According to PBEsol, PbSiC in Cm has an electronic density of states near the Fermi level (within about 0.2 eV) of 0.328 states/eV per atom.
According to PBEsol, AlGa3P2Bi2 in C2 (remark: doubtful: the gap is so narrow that the bands may be crossed or inverted) has a calculated band gap of 0.12 eV.